## rhombohedral Y2AsS (R-3m)
DFT (r2SCAN) results
D_calc: 5.16 g/cc
decomposition energy (negative if stable): 2 meV atom⁻¹
E_coh: 5.59 eV atom⁻¹
DOS at the Fermi level: 0.30 per eV per atom

## monoclinic Zr8CO3 (C2/m)
DFT (r2SCAN) results
D_calc: 6.67 g/cc
decomposition energy (negative if stable): 68 meV atom⁻¹
E_coh: 6.76 eV atom⁻¹
DOS at the Fermi level: 0.59 per eV per atom

## monoclinic AuGe2Si21O48 (C2)
DFT (r2SCAN) results
D_calc: 3.00 g/cc
decomposition energy (negative if stable): 65 meV atom⁻¹
E_coh: 6.15 eV atom⁻¹

## rhombohedral ScSbTe3 (R3m)
r2SCAN+rVV10 results
D_calc: 5.84 g/cc
decomposition energy (negative if stable): 13 meV atom⁻¹
E_coh: 3.65 eV atom⁻¹

## rhombohedral Mg2GaSbO6 (R3)
DFT (r2SCAN) results
D_calc: 5.30 g/cc
decomposition energy (negative if stable): -1 meV atom⁻¹
E_coh: 4.90 eV atom⁻¹

## hexagonal NaNbO2 (P63/mmc), spin polarization neglected
r2SCAN+rVV10 results
D_calc: 5.69 g/cc
E_coh: 5.92 eV atom⁻¹

## trigonal Fe6Ga2Al (P-3m1)
DFT (r2SCAN) results
D_calc: 7.47 g/cc
decomposition energy (negative if stable): 86 meV atom⁻¹
E_coh: 4.21 eV atom⁻¹
DOS at the Fermi level: 0.97 per eV per atom

## hexagonal InAlO3 (P63/mmc)
DFT (r2SCAN) results
D_calc: 5.80 g/cc
decomposition energy (negative if stable): 32 meV atom⁻¹
E_coh: 5.45 eV atom⁻¹

## tetragonal W2AlSi3 (P4mm)
r2SCAN+rVV10 results
D_calc: 9.64 g/cc
decomposition energy (negative if stable): 11 meV atom⁻¹
E_coh: 6.12 eV atom⁻¹
DOS at the Fermi level: 0.32 per eV per atom

## L11 PdPt
DFT (r2SCAN) results
D_calc: 16.58 g/cc
decomposition energy (negative if stable): -4 meV atom⁻¹
E_coh: 4.93 eV atom⁻¹
DOS at the Fermi level: 1.62 per eV per atom

## monoclinic BaZnB2O5 (C2)
DFT (r2SCAN) results
D_calc: 4.27 g/cc
decomposition energy (negative if stable): 3 meV atom⁻¹
E_coh: 5.96 eV atom⁻¹

## cubic PdGa26As27 (F-43m)
DFT (r2SCAN) results
D_calc: 5.33 g/cc
decomposition energy (negative if stable): 32 meV atom⁻¹
E_coh: 3.30 eV atom⁻¹
DOS at the Fermi level: 0.13 per eV per atom

## tetragonal Mg2GeSe4 (I-42m)
r2SCAN+rVV10 results
D_calc: 3.83 g/cc
decomposition energy (negative if stable): 56 meV atom⁻¹
E_coh: 3.57 eV atom⁻¹

## cubic HfTa63N64 (Fm-3m), spin polarization neglected
DFT (r2SCAN) results
D_calc: 15.11 g/cc
E_coh: 7.36 eV atom⁻¹
DOS at the Fermi level: 0.313 per eV per atom

## monoclinic RbO3 (P21)
DFT (r2SCAN) results
D_calc: 3.15 g/cc
decomposition energy (negative if stable): 53 meV atom⁻¹
E_coh: 2.98 eV atom⁻¹

## triclinic Li2Ca4Si4O13 (P-1)
DFT (r2SCAN) results
D_calc: 2.90 g/cc
decomposition energy (negative if stable): 4 meV atom⁻¹
E_coh: 6.06 eV atom⁻¹

## V3Sb4 (C2/m)
DFT (r2SCAN) results
D_calc: 7.13 g/cc
decomposition energy (negative if stable): -12 meV atom⁻¹
E_coh: 3.70 eV atom⁻¹
DOS at the Fermi level: 0.20 per eV per atom

## triclinic Bi7TcSb24Se48 (P1)
r2SCAN+rVV10 results
D_calc: 6.06 g/cc
decomposition energy (negative if stable): 52 meV atom⁻¹
E_coh: 3.05 eV atom⁻¹
DOS at the Fermi level: 0.00 per eV per atom

## triclinic C4H6ON2S2 (P-1)
r2SCAN+rVV10 results
D_calc: 1.62 g/cc
decomposition energy (negative if stable): 266 meV atom⁻¹
E_coh: 4.34 eV atom⁻¹

## BaLu2Se4 (Pnma)
DFT (r2SCAN) results
D_calc: 6.84 g/cc
decomposition energy (negative if stable): -57 meV atom⁻¹
E_coh: 5.21 eV atom⁻¹
experiment: density = 6.97 g/cm³ (CaFe2O4 type, X-ray)

## famatinite-type InGa3P4 (I-42m)
DFT (r2SCAN) results
D_calc: 4.32 g/cc
decomposition energy (negative if stable): 15 meV atom⁻¹
E_coh: 3.53 eV atom⁻¹

## monoclinic LuY15Mo16O48 (Cm)
r2SCAN+U results
D_calc: 6.41 g/cc
decomposition energy (negative if stable): 1 meV atom⁻¹

## orthorhombic Pt2Ga (Pmma)
DFT (r2SCAN) results
D_calc: 17.05 g/cc
decomposition energy (negative if stable): -10 meV atom⁻¹
E_coh: 5.29 eV atom⁻¹
DOS at the Fermi level: 0.15 per eV per atom

## rhombohedral BiSbTeSe2 (R3m)
optB86b-vdW results
D_calc: 6.86 g/cc
decomposition energy (negative if stable): -3 meV atom⁻¹

## LiAg3O2 (Ibam)
DFT (r2SCAN) results
D_calc: 7.18 g/cc
decomposition energy (negative if stable): -26 meV atom⁻¹
E_coh: 3.31 eV atom⁻¹
experiment: density = 7.04 g/cm³

## SiBr2Cl2 (C2/c)
r2SCAN+rVV10 results
D_calc: 2.82 g/cc
decomposition energy (negative if stable): 9 meV atom⁻¹
E_coh: 3.27 eV atom⁻¹

## tetragonal CrZrSbO6 (P42nm)
r2SCAN+U results
D_calc: 5.78 g/cc
decomposition energy (negative if stable): 43 meV atom⁻¹

## K2PtCl6-type Rb2HfCl6
r2SCAN+rVV10 results
D_calc: 3.70 g/cc
decomposition energy (negative if stable): -108 meV atom⁻¹
E_coh: 4.16 eV atom⁻¹

## hexagonal ThFe3Al2 (P6/mmm)
DFT (r2SCAN) results
D_calc: 7.64 g/cc
E_coh: 4.72 eV atom⁻¹
DOS at the Fermi level: 0.678 per eV per atom

## α-MoSi2 (I4/mmm)
DFT (r2SCAN) results
D_calc: 6.30 g/cc
decomposition energy (negative if stable): -149 meV atom⁻¹
E_coh: 5.46 eV atom⁻¹
DOS at the Fermi level: 0.07 per eV per atom
experiment: density = 6.24 g/cm³ (tetragonal, X-ray density)

## Sc3Pt7Si4 (C2/m)
DFT (r2SCAN) results
D_calc: 12.04 g/cc
decomposition energy (negative if stable): 26 meV atom⁻¹
E_coh: 6.15 eV atom⁻¹
DOS at the Fermi level: 0.40 per eV per atom

## Zr3Zn5 (Cmcm)
r2SCAN+rVV10 results
D_calc: 7.24 g/cc
decomposition energy (negative if stable): 48 meV atom⁻¹
E_coh: 3.61 eV atom⁻¹
DOS at the Fermi level: 0.61 per eV per atom